Simulation summary

## low-density a-InGaZnO4 (ρ = 5.24 g/cm³), Ga atom (bonded to 4 O; 3.15 Å from the defect) at interstitial H (charge -1; as H on metal; nearest metals Ga at 1.6 Å, Ga at 2.5 Å, In at 2.7 Å, Ga at 3.2 Å and Ga at 3.8 Å)
r2SCAN results
remark: not checked against measurements; a learned potential made the glass; usually not the lowest form at this charge; without the cell's charged background, about 0.2 eV higher per unit of positive charge; with the core hole its sign may differ
initial-state contribution to the Ga 1s binding energy shift from the average over Ga atoms in the defect-free film: -0.61 eV
Ga 1s BE shift (initial state only, same atom, defective minus pristine): 0.02 eV